DFT results

| Formula | Symmetry | System | Method | Result | measured |
|---|---|---|---|---|---|
| CdSnGeAsP | P1 | - | r²SCAN | density 5.63 g/cm³; energy above competing phases 99 meV/atom; cohesive energy 2.95 eV/atom; states at Fermi level 0.04 per eV per atom | - |
| InSiTe3 | P-31m | - | rev-vdW-DF2 | density 5.60 g/cm³; energy above competing phases -43 meV/atom | - |
| magnesium aluminum ruthenium oxide Mg8Al15RuO32 | R-3m | - | r²SCAN | density 3.76 g/cm³; energy above competing phases 14 meV/atom; cohesive energy 6.08 eV/atom | - |
| lead telluride Pb8Te | I4/mmm | - | r²SCAN | density 10.56 g/cm³; energy above competing phases 105 meV/atom; cohesive energy 2.76 eV/atom; states at Fermi level 0.53 per eV per atom | - |
| cubic ZrO2 | Fm-3m | - | r²SCAN | density 6.21 g/cm³; energy above competing phases 56 meV/atom; cohesive energy 7.46 eV/atom | density 5.9 g/cm³ (cubic, stabilised with CaO); ZrO2 (phase not stated): cohesive energy 7.573 eV per atom (heats of formation) |
| Lu16Cu15CoO48 | P-1 | - | r2SCAN+U | density 8.77 g/cm³; energy above competing phases 72 meV/atom | - |
| lithium gallium germanide LiGaGe | P6_3mc | - | r2SCAN+rVV10 | density 4.90 g/cm³; energy above competing phases 6 meV/atom; cohesive energy 3.22 eV/atom; states at Fermi level 0.01 per eV per atom | density 4.84 g/cm³ (hexagonal, from lattice constants) |
| bismuth zinc vanadium oxide BiZn2VO6 | P-1 | - | r²SCAN | density 6.22 g/cm³; energy above competing phases 3 meV/atom; cohesive energy 4.62 eV/atom | - |
| calcium orthostannate | Pbam | - | r²SCAN | density 4.79 g/cm³; energy above competing phases -26 meV/atom; cohesive energy 5.42 eV/atom | - |
| titanium sulfide Ti2S | Pnnm | - | r²SCAN | density 4.84 g/cm³; energy above competing phases -46 meV/atom; cohesive energy 5.32 eV/atom; states at Fermi level 0.62 per eV per atom | density 4.6 g/cm³ |
| V4W3Al | Pmmm | - | r²SCAN | density 11.29 g/cm³; energy above competing phases 51 meV/atom; cohesive energy 5.91 eV/atom; states at Fermi level 0.62 per eV per atom | - |
| Sb8O(NO3)(PO4)7 | Cm | - | rev-vdW-DF2 | density 4.32 g/cm³; energy above competing phases 62 meV/atom | - |
| 1T-RhTe2 | P-3m1 | no spin | r2SCAN+rVV10 | density 8.26 g/cm³; cohesive energy 4.05 eV/atom; states at Fermi level 0.53 per eV per atom | RhTe2 (P-3m1): density 8.26 g/cm³ (X-ray density) |
| Pt2Ga3 | P-3m1 | - | r²SCAN | density 12.15 g/cm³; energy above competing phases 21 meV/atom; cohesive energy 4.60 eV/atom; states at Fermi level 0.25 per eV per atom | - |
| Cu2HgSiTe4 | P-42m | - | r2SCAN+rVV10 | density 6.50 g/cm³; energy above competing phases 40 meV/atom; cohesive energy 3.07 eV/atom; states at Fermi level 0.05 per eV per atom | Cu2HgSiTe4 (stannite, I-42m): density 6.551 g/cm³ (300 K, X-ray) |
| barium gallium oxide Ba3Ga4O9 | P-1 | - | r²SCAN | density 5.17 g/cm³; energy above competing phases -19 meV/atom; cohesive energy 5.22 eV/atom | - |
| Ti5Pt intermetallic | Cmmm | - | r²SCAN | density 7.26 g/cm³; energy above competing phases 80 meV/atom; cohesive energy 5.23 eV/atom; states at Fermi level 0.73 per eV per atom | - |
| Fe2P-type palladium silicide | - | - | r²SCAN | density 9.44 g/cm³; energy above competing phases -103 meV/atom; cohesive energy 4.97 eV/atom; states at Fermi level 0.20 per eV per atom | density 9.6 g/cm³ |
| hafnium tantalum carbide HfTa3C4 | Pm-3m | - | r²SCAN | density 14.01 g/cm³; energy above competing phases 12 meV/atom; cohesive energy 8.37 eV/atom; states at Fermi level 0.27 per eV per atom | - |
| ScCoAl intermetallic | Cmcm | - | r²SCAN | density 4.66 g/cm³; energy above competing phases 27 meV/atom; cohesive energy 4.57 eV/atom; states at Fermi level 0.64 per eV per atom | - |
| lanthanum bismuth oxide La3Bi3O11 | Pn-3 | - | HSE06 | density 7.99 g/cm³; energy above competing phases 141 meV/atom | - |
| CuGa2AsSe2 | I-4m2 | - | r²SCAN | density 5.45 g/cm³; energy above competing phases 12 meV/atom; cohesive energy 3.43 eV/atom | - |
| Y3Pt5Cu2 | P4/mbm | - | r²SCAN | density 12.70 g/cm³; energy above competing phases 24 meV/atom; cohesive energy 5.83 eV/atom; states at Fermi level 0.38 per eV per atom | - |
| Tl2O3 | Ia-3 | - | r²SCAN | density 10.18 g/cm³; cohesive energy 3.32 eV/atom; states at Fermi level 0.048 per eV per atom | density 9.65 g/cm³ (288 to 298 K, brown form), cohesive energy 3.12 eV per atom (heats of formation) |